Calculated properties

r2SCAN meta-GGA predicts that an O atom (bonded to 3 In and 1 Zn; 2.53 Å from the defect) at an O vacancy holding two H (charge 0; as two H on metals; the missing O was bonded to 2 In and 1 Ga; nearest metals Ga at 1.8 Å, In at 2.3 Å, Zn at 2.8 Å, In at 2.9 Å and Zn at 3.5 Å) in amorphous InGaZnO4 generated with a cooling rate of 270 K/ps (remark: such values missed their lab check; a learned potential made the glass; includes a lasting rearrangement of the glass) has a ¹⁷O quadrupole coupling C_Q (eQV_zz/h) of -2.21 MHz and an asymmetry ηQ of the quadrupole coupling tensor of 0.79.
LAK on r²SCAN geometries predicts that an O atom (bonded to 2 In, 1 Ga and 1 Zn at 1.94 to 2.38 Å) in amorphous 4:2:3 indium-gallium-zinc oxide (defect-free, melt-quenched sample 4) (remark: such values missed their lab check; a learned potential made the glass) has a ¹⁷O quadrupole coupling C_Q (eQV_zz/h) of 3.13 MHz.